Computed values

ZnAgPdSr (#160)
functional: DFT (r2SCAN)
number of electrons in occupied 4d states per Pd atom: 9.7
palladium 4d band centre (filled states only, Fermi level at zero): -2.80 eV
number of electrons in occupied 4d states per Ag atom: 9.9
silver 4d band centre (filled states only, Fermi level at zero): -5.18 eV
number of electrons in occupied 3d states per Zn atom: 10
zinc 3d band centre (filled states only, Fermi level at zero): -7.37 eV

Mg<sub>3</sub>Ba<sub>2</sub>F<sub>10</sub> (#12)
functional: DFT (r2SCAN)
Pugh's ductility index (B/G): 2.04
longitudinal speed of sound: 5.33 km s⁻¹
transverse sound velocity: 2.90 km s⁻¹
Debye velocity: 3.23 km s⁻¹
Debye temperature: 408 K
amorphous limit of the lattice thermal conductivity: 1.1 W/mK

PaInBa<sub>2</sub>O<sub>6</sub> (#225)
functional: r2SCAN + SOC
spin splitting of the valence band: 0.00 meV
spin-splitting coefficient α<sub>VB</sub>: 0.00 eV Å
conduction-band spin splitting: 0.00 meV
conduction band spin splitting parameter α<sub>c</sub>: 0.00 eV Å

Hf2BCl2 (R-3m)
functional: r2SCAN+rVV10
imaginary part of the interband dielectric function at 0.5 eV: 0.00
imaginary part of the interband dielectric function at 0.75 eV: 0.00
imaginary part of the interband dielectric function at 1 eV: 0.04
imaginary part of the interband dielectric function at 1.25 eV: 0.63
imaginary part of the interband dielectric function at 1.5 eV: 3.1
imaginary part of the interband dielectric function at 2 eV: 4.2